formula	case	theory	remark	total IAO charge on the outer water molecules [e]
[WOCl2(OH)3]²⁻ dissolved in water	octahedral, doublet	ωB97M-V/SMD//B3LYP-D4 with 12 explicit outer waters	-	-0.47
[VO(H2PO4)(H3PO4)(OH)(H2O)2]⁺(aq)	octahedral, singlet, ligand bound by 2 phosphoryl O, protonated at phosphoryl O ×5; ligand, in any protonation state: phosphate	ωB97M-V/SMD//B3LYP-D4 with 12 explicit outer waters	-	0.70
[Cd(C2H8N2)(OH)(H2O)3]⁺(aq)	octahedral, singlet, ligand bound by 2 amine N; ligand, in any protonation state: ethylenediamine	ωB97M-V/SMD//B3LYP-D4 with 12 explicit outer waters	-	0.02
[TiO(C2H3NO2)(OH)2]²⁻ dissolved in water	square pyramidal, singlet, ligand bound by 1 O on N and 1 carbonyl O; ligand, in any protonation state: acetohydroxamate	ωB97M-V/SMD//B3LYP-D4 with 12 explicit outer waters	-	-0.65
aqueous [Cu(C2H4NO2)(H2O)]	T-shaped, singlet, ligand bound by 1 O on N and 1 carbonyl O, protonated at amide N; ligand, in any protonation state: acetohydroxamate	ωB97M-V/SMD//B3LYP-D4 with 12 explicit outer waters	-	-0.10
aqueous [Ce(C2O4)2(H2O)5]	capped square antiprismatic, singlet, ligand bound by 4 carboxyl O; ligand, in any protonation state: oxalate	ωB97M-V/SMD//B3LYP-D4 with 12 explicit outer waters	-	0.27
aqueous [ZnI2(H2O)2]	tetrahedral, singlet	ωB97M-V/SMD//B3LYP-D4 with 12 explicit outer waters	-	0.27
[Zn(C10H13N2O8)]− in water	octahedral, singlet, ligand bound by 2 amine N and 4 carboxyl O, protonated at carboxyl O; ligand, in any protonation state: ethylenediaminetetraacetate	ωB97M-V/SMD//B3LYP-D4 with 12 explicit outer waters	-	-0.44
[Ti(C2H5O7P2)(OH)(H2O)3]− in water	octahedral, doublet, ligand bound by 2 phosphoryl O, protonated at alcohol O and phosphoryl O; ligand, in any protonation state: 1-hydroxyethane-1,1-diphosphonate	ωB97M-V/SMD//B3LYP-D4 with 12 explicit outer waters	-	-0.28
water-solvated [Hf(C4H4O4)(OH)2(H2O)2] complex	octahedral, singlet, ligand bound by 2 carboxyl O; ligand, in any protonation state: succinate	ωB97M-V/SMD//B3LYP-D4 with 12 explicit outer waters	-	0.08
[AsO(C2H4NO2)2(OH)2]− in water	trigonal bipyramidal, singlet, ligand bound by 2 amine N; ligand, in any protonation state: glycinate	ωB97M-V/SMD//B3LYP-D4 with 12 explicit outer waters	-	-0.39
water-solvated [Ag(C3H3O4)(H2O)3] complex	tetrahedral, singlet, ligand bound by 1 carboxyl O, protonated at carboxyl O; ligand, in any protonation state: malonate	ωB97M-V/SMD//B3LYP-D4 with 12 explicit outer waters	-	0.01
aqueous [Ru(C3H4N2)2(OH)(H2O)3]²⁺	octahedral, doublet, ligand bound by 2 ring N, protonated at ring N ×2; ligand, in any protonation state: imidazole	ωB97M-V/SMD//B3LYP-D4 with 12 explicit outer waters	-	0.43
water-solvated [MoO2(C2HO4)2(H2O)] complex	octahedral, singlet, ligand bound by 3 carboxyl O, protonated at carboxyl O ×2; ligand, in any protonation state: oxalate	ωB97M-V/SMD//B3LYP-D4 with 12 explicit outer waters	-	0.34
[Au(HSO4)(H2O)3]2+ cation in aqueous media	square planar, singlet, ligand bound by 1 sulfuryl O, protonated at sulfuryl O; ligand, in any protonation state: sulfate	ωB97M-V/SMD//B3LYP-D4 with 12 explicit outer waters	-	0.97
aqueous [VO(C2H3O2)(H2O)4]⁺	octahedral, doublet, ligand bound by 1 carboxyl O; ligand, in any protonation state: acetate	ωB97M-V/SMD//B3LYP-D4 with 12 explicit outer waters	-	0.46
[TiO(C4H6O5)(H2O)4]2+ cation in aqueous media	octahedral, singlet, ligand bound by 1 carboxyl O, protonated at alcohol O and carboxyl O ×2; ligand, in any protonation state: L-malate	ωB97M-V/SMD//B3LYP-D4 with 12 explicit outer waters	-	0.74
aqueous [Pt(NH2OH)(OH)(H2O)2]⁺	square planar, singlet, ligand bound by 1 amine N, protonated at O on N; ligand, in any protonation state: hydroxylamine	ωB97M-V/SMD//B3LYP-D4 with 12 explicit outer waters	-	0.33
water-solvated [Pb(C2H3O2)(OH)(H2O)] complex	roughly seesaw, singlet, ligand bound by 2 carboxyl O; ligand, in any protonation state: acetate	ωB97M-V/SMD//B3LYP-D4 with 12 explicit outer waters	-	-0.21
[Ru(HO2)2(H2O)4]2+ cation in aqueous media	octahedral, triplet, ligand bound by 2 O, protonated at O ×2; ligand, in any protonation state: peroxide	ωB97M-V/SMD//B3LYP-D4 with 12 explicit outer waters	a ligand is largely a radical, so the oxidation state is only formal	0.86
water-solvated [LaCl2(OH)(H2O)4] complex	pentagonal bipyramidal, singlet	ωB97M-V/SMD//B3LYP-D4 with 12 explicit outer waters	-	0.02
aqueous [Cu(C10H8N2)(H2O)2]⁺	tetrahedral, singlet, ligand bound by 2 ring N; ligand, in any protonation state: 2,2′-bipyridine	ωB97M-V/SMD//B3LYP-D4 with 12 explicit outer waters	-	0.17